| Formula | Space group | Case | Method | Remark | Result |
|---|---|---|---|---|---|
| Zn5HgSe3Te3 | P3m1 | +2.25% shear strain between [11-20] and [1-100] | B3LYP | - | calculated band gap 1.39 eV |
| Mg2Ta2O7 | Fd-3m | - | AM05 | - | calculated smallest direct gap 2.970 eV |
| orthorhombic Nb2TaVGe2 | Immm | - | TPSS | doubtful: it includes the strain energy of another functional's geometry | energy of formation -0.45 eV/atom |
| Ag2ZnSiS4 | Pc | - | r2SCAN meta-GGA | - | volume 20.8 Å³/atom |